Task: estimate the LDA result for Pb incorporated on the Ga sublattice (site 1 of 3) in GaAlAs₂ in P3m1 (1 of 12 replaced).
Answer: computed gap between filled and empty levels 0.000 eV

Q: What does GGA-PBEsol give for SnGeSi12 in R3m?
A: The computed gap between filled and empty levels is 0.000 eV.

Task: estimate the HSE06 result for Hg₄S₃Se in P3m1.
Answer: computed gap between filled and empty levels 0.105 eV

Task: estimate the WC result for As incorporated on the S sublattice (site 3 of 3) in Pb₂SSe in Cm (As doping level: 16.7%).
Answer: computed gap between filled and empty levels 0.000 eV